Simulation summary

DFT (LDA) run on Ti2O3 (titanium oxide) [Immm, No. 71] finished: N(E) within ~0.4 eV of EF = 0.501 states/eV per atom
DFT (r2SCAN) run on Ni [Fm-3m], W substituting for Ni, 12.5% W finished: N(E) within ~0.4 eV of EF = 1.003 states/eV per atom, spin polarisation of the electronic states near the Fermi level = -33.30 %, cell spin magnetic moment = 1.713 Bohr magnetons, largest single-site spin moment (m_max) = 0.909 Bohr magnetons
hybrid DFT (HSE06) run on Ti4O5 (titanium oxide) [I4/m, No. 87] finished: N(E) within ~0.4 eV of EF = 0.312 states/eV per atom
BEEF-vdW run on IrB [Cmcm] finished: N(E) within ~0.4 eV of EF = 0.134 states/eV per atom
DFT (PBEsol) run on Ti2ZnN MAX phase, W_{Ti} defect, on 1 of 16 sublattice sites finished: N(E) within ~0.4 eV of EF = 0.531 states/eV per atom
DFT (PBEsol) run on Sr-Ni-Zn compound SrNi2Zn3 [P6/mmm, No. 191], Mn_{Ni} defect, on 1 of 12 sublattice sites finished: N(E) within ~0.4 eV of EF = 0.528 states/eV per atom, spin polarisation of the electronic states near the Fermi level = -6.66 %, cell spin magnetic moment = 2.725 Bohr magnetons, largest single-site spin moment (m_max) = 3.170 Bohr magnetons
DFT (LDA) run on Co6ZrSi4 (cobalt zirconium silicide) [P-6m2, No. 187], H_{i}× defect, 33-atom host supercell finished: N(E) within ~0.4 eV of EF = 0.639 states/eV per atom
AM05 run on L12 PdCu3 [Pm-3m, No. 221], Cr_{Pd} defect, on 1 of 8 sublattice sites finished: N(E) within ~0.4 eV of EF = 0.415 states/eV per atom, spin polarisation of the electronic states near the Fermi level = 8.79 %, cell spin magnetic moment = 4.443 Bohr magnetons, largest single-site spin moment (m_max) = 3.322 Bohr magnetons
optB88-vdW run on WTi2IrO8 (tungsten titanium iridium oxide) [Cmm2, No. 35], V_{Ti}× defect (site 2 of 2), 24-atom host supercell finished: N(E) within ~0.4 eV of EF = 0.380 states/eV per atom
DFT (PBEsol) run on Nb-Pt-Pd compound Nb2PtPd9 [P4/mmm, No. 123], In_{Pd} defect (site 3 of 4), on 1 of 18 sublattice sites finished: N(E) within ~0.4 eV of EF = 0.751 states/eV per atom
DFT (r2SCAN) run on Mn-Co-Ni compound MnCoNi2 [P4/mmm, No. 123] finished: N(E) within ~0.4 eV of EF = 0.623 states/eV per atom, spin polarisation of the electronic states near the Fermi level = -48.77 %, largest single-site spin moment (m_max) = 3.515 Bohr magnetons
DFT (r2SCAN) run on La3Fe2Cu2Si4 (lanthanum iron copper silicide) [Immm, No. 71], V_{Fe}× defect, 33-atom host supercell finished: N(E) within ~0.4 eV of EF = 0.652 states/eV per atom
DFT (PBEsol) run on Nb5WC2N4 [P3m1, No. 156] finished: N(E) within ~0.4 eV of EF = 0.290 states/eV per atom
DFT (r2SCAN) run on La-Pt-Zn-Ga compound La2PtZn3Ga4 [P-4m2, No. 115], V_{Ga}× defect (site 2 of 3), 40-atom host supercell finished: N(E) within ~0.4 eV of EF = 0.459 states/eV per atom
v2-sregTM run on Sc-Co-Al compound Sc2Co3Al [R-3m, No. 166] finished: N(E) within ~0.4 eV of EF = 1.198 states/eV per atom
DFT (r2SCAN) run on Pd-Ag-Zn compound Pd5AgZn4 [P4/mmm, No. 123], V_{Zn}× defect (site 2 of 2), 40-atom host supercell finished: N(E) within ~0.4 eV of EF = 0.253 states/eV per atom
r2SCAN+rVV10 run on cubic TiAl3, Sn_{Al} defect, on 1 of 24 sublattice sites finished: N(E) within ~0.4 eV of EF = 0.538 states/eV per atom
WC run on SrRh6Sb3As [P-6m2, No. 187] finished: N(E) within ~0.4 eV of EF = 0.481 states/eV per atom
r2SCAN+SOC run on Y6Pt13Ga4 [Im-3m], Ag substituting for Pt (6-fold site), 1 in 26 finished: N(E) within ~0.4 eV of EF = 0.382 states/eV per atom
DFT (PBEsol) run on YMnCrSi2 (yttrium manganese chromium silicide) [I-4m2, No. 119], Ti_{Mn} defect, on 1 of 5 sublattice sites finished: N(E) within ~0.4 eV of EF = 0.766 states/eV per atom, cell spin magnetic moment = 0.028 Bohr magnetons, largest single-site spin moment (m_max) = 2.165 Bohr magnetons, spin polarisation of the electronic states near the Fermi level = -4.60 %
rVV10 run on AuSb4Te7 [P-3m1, No. 164], Pb_{Sb} defect (site 2 of 2), on 1 of 12 sublattice sites finished: N(E) within ~0.4 eV of EF = 0.458 states/eV per atom
HISS run on YAuSi (yttrium gold silicide) [P63mc, No. 186], La_{Y} defect, on 1 of 8 sublattice sites finished: N(E) within ~0.4 eV of EF = 0.291 states/eV per atom
DFT (r2SCAN) run on Cu-Zn compound CuZn15 [P-6m2, No. 187] finished: N(E) within ~0.4 eV of EF = 0.185 states/eV per atom
DFT (LDA) run on ordered Hf0.5Zr0.5Fe2 [F-43m, No. 216], V_{Hf}× defect, 24-atom host supercell finished: N(E) within ~0.4 eV of EF = 1.091 states/eV per atom, spin polarisation of the electronic states near the Fermi level = -11.61 %, cell spin magnetic moment = 22.97 Bohr magnetons, largest single-site spin moment (m_max) = 1.788 Bohr magnetons